Computed values

With B2GP-PLYP-D3(BJ)//ωB97X-D3(BJ), we obtain for the gas-phase dissociation Ru(EtCp)(dmpd) → Ru(EtCp) + dmpd (dmpd: 2,4-dimethylpentadienyl) (remark: not checked against measurements; spin-contaminated) a bond dissociation energy at 0 K of 5.72 eV. Calculations on the gas-phase dissociation RhOCl → RhCl + O with CCSD(T)//ωB97X-D3(BJ) (remark: not checked against measurements; some of this molecule's thresholds have a large triples correction) yield a bond dissociation energy at 0 K of 3.96 eV. With r2SCAN-D4//ωB97X-D3(BJ), we obtain for the gas-phase dissociation acac → CH3C(O)CHCO + CH3 (parent molecule: the neutral radical of the acetylacetonato ligand) (remark: not checked against measurements) a bond dissociation energy at 0 K of 1.12 eV. Calculations on the gas-phase dissociation Ti(vinyl)(OMe)3 → Ti(OMe)3 + C2H3 with ωB97M-V//ωB97X-D3(BJ) (remark: not checked against measurements) yield a bond dissociation energy at 0 K of 2.66 eV. Calculations on the gas-phase dissociation n-C4F9 → 1-C4F8 + F (parent molecule: nonafluorobutyl radical) with PBE0-D3(BJ)//ωB97X-D3(BJ) (remark: not checked against measurements) yield a bond dissociation energy at 0 K of 2.47 eV. With B2GP-PLYP-D3(BJ)//ωB97X-D3(BJ), we obtain for the gas-phase dissociation nBuSH → nBu + SH (parent molecule: 1-butanethiol) (remark: not checked against measurements) a bond dissociation energy at 0 K of 3.05 eV. With B2GP-PLYP-D3(BJ)//ωB97X-D3(BJ), we obtain for the gas-phase dissociation SiH2(nPr) → SiH2 + nPr (remark: not checked against measurements) a bond dissociation energy at 0 K of 2.64 eV. Calculations on the gas-phase dissociation GeCl3(NHMe) → GeCl2(NHMe) + Cl with ωB97M-V//ωB97X-D3(BJ) (remark: not checked against measurements) yield a bond dissociation energy at 0 K of 3.83 eV. Calculations on the gas-phase dissociation Si(GeH3)(OMe)3 → Si(GeH3)(OMe)2 + OCH3 with r2SCAN-D4//ωB97X-D3(BJ) (remark: not checked against measurements) yield a bond dissociation energy at 0 K of 4.71 eV. With ωB97M-V//ωB97X-D3(BJ), we obtain for the gas-phase dissociation Ta(NtBu)(NEtMe)2 → Ta(NEtMe)2 + NtBu (remark: not checked against measurements) a bond dissociation energy at 0 K of 5.81 eV. With r2SCAN-D4//ωB97X-D3(BJ), we obtain for the reaction TaH2F(g) → TaHF(g) + H(g) (remark: not checked against measurements; a ground state's spin is unsure) a bond dissociation energy at 0 K of 3.28 eV. Calculations on the reaction MoOCl(NH2)(g) → MoO(NH2)(g) + Cl(g) with B2GP-PLYP-D3(BJ)//ωB97X-D3(BJ) (remark: not checked against measurements; a ground state's spin is unsure) yield a bond dissociation energy at 0 K of 4.46 eV. With PBE0-D3(BJ)//ωB97X-D3(BJ), we obtain for the reaction BOCl(g) → BO(g) + Cl(g) (remark: not checked against measurements) a bond dissociation energy at 0 K of 5.16 eV. Calculations on the reaction GeFCl3(g) → GeFCl2(g) + Cl(g) with ωB97M-V//ωB97X-D3(BJ) (remark: not checked against measurements) yield a bond dissociation energy at 0 K of 3.84 eV. Calculations on the gas-phase dissociation Mo(PhEt)(CO) → Mo(CO) + PhEt (PhEt: ethylbenzene) with B2GP-PLYP-D3(BJ)//ωB97X-D3(BJ) (remark: not checked against measurements) yield a bond dissociation energy at 0 K of 3.39 eV. With CCSD(T)//ωB97X-D3(BJ), we obtain for the gas-phase dissociation ZnHMe → ZnH + CH3 (remark: not checked against measurements) a bond dissociation energy at 0 K of 3.23 eV.